low-temperature monoclinic BiBaO₃ in #14, +3% biaxial strain in the (001) plane, other dimensions held; PET-OMAD-S (machine-learned potential); elastic strain energy: 22.37 meV/atom; mean biaxial stress (tension positive): 6.749 GPa